Compound; Symmetry; System; Method; M_tot per cell [Bohr magnetons]; Maximum local spin moment [Bohr magnetons]
scrutinyite-type SnO2; -; substitutional Au impurity at the Sn site (Au_Sn), 1 out of 8; r2SCAN+D3(BJ); 1; 0.401
rhombohedral Al4C3; R-3m; V substituting for Al (4-fold site), 1 in 36; AM05; 1.932; 1.306